DFT results

- CoSi, (110) film, about 10 Å thick, with Pd for the outermost Co: PBE density of states within about 0.2 eV of the Fermi level 0.647 states/eV per atom